Cu<sub>4</sub>CoZr (F-43m), point defect Zr<sub>Co</sub> (q = 0), vs. pure elements, 24 atoms/cell by DFT-PBEsol => formation energy 0.20 eV
V3Mo2Rh (P4/mmm), neutral Mo vacancy, 24-atom cell, from the pure elements by SCAN+rVV10 (remark: doubtful: it includes the strain energy of another functional's geometry) => formation energy 3.39 eV
In<sub>5</sub>AsSb<sub>4</sub> (Cm), point defect H<sub>i</sub> (q = 0), vs. pure elements, 30 atoms/cell by OFR2 (remark: doubtful: it includes the strain energy of another functional's geometry) => formation energy 0.91 eV
TaNb5As3P3 (Imm2), neutral P-on-As antisite (site 3 of 3), 48-atom cell, from the pure elements by PET-MAD-S 1.6 (machine-learned potential) => formation energy -0.63 eV
copper indium ditelluride (CuInTe<sub>2</sub>) (R3m), point defect V<sub>In</sub> (q = 0), vs. pure elements, 28 atoms/cell by DFT-PBEsol => formation energy 1.05 eV
Hg<sub>3</sub>CdSeTe<sub>3</sub> (Amm2), point defect Hg<sub>Se</sub> (q = 0), vs. pure elements, 32 atoms/cell by r2SCAN+rVV10 => formation energy 1.70 eV
YBaB<sub>12</sub> (Fm-3m), point defect V<sub>Y</sub> (q = 0), vs. pure elements, 56 atoms/cell by r2SCAN+D3(BJ) => formation energy 4.34 eV
AuSb<sub>2</sub>F<sub>12</sub> (P-1), point defect V<sub>F</sub> (q = 0) (site 2 of 6), vs. pure elements, 30 atoms/cell by rVV10 (remark: doubtful: a label or description may not fit the structure that was computed) => formation energy 2.56 eV
Ga<sub>5</sub>In<sub>3</sub>Se<sub>6</sub>S<sub>2</sub> (P3m1), point defect S<sub>Se</sub> (q = 0) (site 1 of 6), vs. pure elements, 48 atoms/cell by HSE06+D3(BJ) (remark: doubtful: it includes the strain energy of another functional's geometry) => formation energy -0.31 eV
NbZr<sub>4</sub>N<sub>5</sub> (R-3m), point defect V<sub>Zr</sub> (q = 0) (site 1 of 2), vs. pure elements, 30 atoms/cell by DFT-HSE06 (remark: doubtful: it includes the strain energy of another functional's geometry) => formation energy 2.62 eV
PtTi<sub>6</sub>Ge<sub>2</sub> (P-62m), point defect Ti<sub>Ge</sub> (q = 0), vs. pure elements, 27 atoms/cell by DFT-HSE06 (remark: doubtful: it includes the strain energy of another functional's geometry) => formation energy 2.30 eV
Bi<sub>4</sub>Mg<sub>5</sub>Sr (P-3m1), point defect V<sub>Bi</sub> (q = 0) (4-fold site), vs. pure elements, 40 atoms/cell by DFT-r2SCAN => formation energy 3.17 eV
Sr2Ag5Ga3 (P-4m2), neutral Ga-on-Ag antisite (site 2 of 4), 30-atom cell, from the pure elements by PET-OMAD-S (machine-learned potential) => formation energy -0.40 eV
AlCuAgSc (F-43m), point defect V<sub>Al</sub> (q = 0), vs. pure elements, 32 atoms/cell by DFT-r2SCAN => formation energy 2.57 eV
Mg2Nb2O7 (P-1), neutral Nb interstitial, 44-atom cell, from the pure elements by DFT-r2SCAN => formation energy 2.19 eV
Nb<sub>3</sub>Ti<sub>2</sub>CN<sub>4</sub> (P-6m2), point defect V<sub>Nb</sub> (q = 0) (site 2 of 2), vs. pure elements, 40 atoms/cell by DFT-r2SCAN => formation energy 3.62 eV
Zr6C5O (C2/m), neutral C vacancy (site 2 of 3), 36-atom cell, from the pure elements by TM (remark: doubtful: it includes the strain energy of another functional's geometry) => formation energy 1.64 eV
Zn<sub>2</sub>Pd<sub>9</sub>V (P4/mmm), point defect v<sub>Zn</sub> (q = 0), vs. pure elements, 48 atoms/cell by DFT-PBEsol => formation energy 2.79 eV
V<sub>3</sub>TiC<sub>2</sub>P<sub>2</sub> (P3m1), point defect N<sub>i</sub> (q = 0), vs. pure elements, 32 atoms/cell by DFT-PBEsol => formation energy 2.03 eV
InAl5P6 (C222), neutral In interstitial, 24-atom cell, from the pure elements by DFT-r2SCAN => formation energy 4.63 eV
SnCd<sub>4</sub>S<sub>5</sub> (I4/mmm), point defect V<sub>Cd</sub> (q = 0) (site 1 of 2), vs. pure elements, 50 atoms/cell by DFT-r2SCAN => formation energy 0.64 eV
Al<sub>2</sub>LaSi<sub>2</sub> (P-3m1), point defect V<sub>La</sub> (q = 0), vs. pure elements, 45 atoms/cell by DFT (LDA) (remark: doubtful: it includes the strain energy of another functional's geometry) => formation energy 3.66 eV
Ga<sub>4</sub>Pd<sub>2</sub>RuCa (R-3m), point defect Ga<sub>Pd</sub> (q = 0), vs. pure elements, 32 atoms/cell by DFT (LDA) (remark: doubtful: it includes the strain energy of another functional's geometry) => formation energy 0.83 eV
Zn<sub>2</sub>ZrHf (P4/mmm), point defect Zn<sub>Hf</sub> (q = 0), vs. pure elements, 32 atoms/cell by r2SCAN+SOC => formation energy 0.75 eV